Computed values

Compound; Space group; Method; Energy relative to the P4̄2c phase [meV per atom]
aluminium thiophosphate (AlPS₄); I222; PBE+D3(BJ); 10.11